Within DFT-r2SCAN, the RhSi/SiGe(001) interface is found to have an energy per unit interface area of 1.19 J/m2.
a HfO₂(101) [P4₂/nmc]/PrCuS₂(001) [P2₁/c] junction was studied in r²SCAN+rVV10, where its work of interfacial separation equals 1.05 J/m2, its shortest distance across the interface equals 2.30 Å and its interface dipole equals 0.124 eV.
the Pt₃Sn(111)/SnO2-terminated cubic perovskite-type BaSnO₃(001) interface was studied in r²SCAN+rVV10, where its interlayer distance at the interface equals 2.18 Å.
CsHgF₃(110) [Pm3̄m] deposited on SrTiO₃(110) [Pm3̄m] was studied in r²SCAN+rVV10 with HSE06 band edges, where its valence band offset of CsHgF₃ with respect to SrTiO₃ equals -0.617 eV and its conduction band offset of CsHgF₃ with respect to SrTiO₃ equals -1.62 eV.
Within r²SCAN+rVV10 with HSE06 band edges, I41/amd Sn(110) on R-3m NaScO2(10-14), fit 2 (remark: this method failed a lab check: a barrier's change between two metals on one substrate) is found to have an n-SBH of 2.83 eV and a p-SBH of 2.96 eV.
Within r²SCAN+rVV10, an Al(110) [Fm3̄m]/TiSe(101̄0) [P6₃/mmc] junction, lattice match 2 is found to have a work of interfacial separation of 0.923 J/m2, a shortest distance across the interface of 2.36 Å and a contact potential of 0.385 eV.
a V(110) [Im3̄m]/LaYO₃(100) [Pnma] junction was studied in r²SCAN+rVV10, where its shortest distance across the interface equals 2.03 Å and its interface dipole equals 3.00 eV.
the GaAsP (P content 12.5%)–In₀.₁₂₅Ga₀.₈₇₅P₀.₈₁₂₅Sb₀.₁₈₇₅ heterointerface on In₀.₁₂₅Al₀.₈₇₅As(001) was studied in HSE06+SOC, where its valence band offset of GaAs₀.₈₇₅P₀.₁₂₅ with respect to In₀.₁₂₅Ga₀.₈₇₅P₀.₈₁₂₅Sb₀.₁₈₇₅ equals 0.0289 eV and its calculated bandgap of GaAs₀.₈₇₅P₀.₁₂₅ equals 1.22 eV.
Within r²SCAN+rVV10 with HSE06 band edges, Mg₂NF(001) [I4₁/amd] deposited on WSe₂(0001) [P6₃/mmc] is found to have a valence band offset of Mg₂NF with respect to WSe₂ of 0.114 eV and a conduction band offset of Mg₂NF with respect to WSe₂ of 2.37 eV.
a La₂O₃(0001) [P3̄m1]/HgCdO₂(111̄) [C2/m] junction was studied in r²SCAN+rVV10, where its work of interfacial separation equals 0.937 J/m2, its shortest distance across the interface equals 2.27 Å and its interface dipole equals 0.0688 eV.
an AlGaN₂(100) [Pmc2₁] [wurtzite (11-20)]/InGaN₂(010) [Pmc2₁] [wurtzite (10-10)] junction was studied in r²SCAN+rVV10, where its work of interfacial separation equals 2.05 J/m2, its shortest distance across the interface equals 1.55 Å and its interface dipole equals -0.271 eV.
single-layer InSe supported on Ca₂N was studied in r²SCAN+rVV10 (remark: the sheet didn't stay whole), where its unrelaxed W_sep equals 2.52 J/m2, its equilibrium interlayer distance deq equals 2.41 Å, its contact work function equals 3.59 eV and its VL shift on addition of the two-dimensional layer equals 0.954 eV.